Simulation summary

triclinic C10H14N3NaO5S (P-1)
functional: r2SCAN+rVV10
hole density-of-states effective mass: 13 m_e
VB effective density of states at room temperature: 1.2e+21 cm^-3
splitting of the top two valence bands: 0.03 eV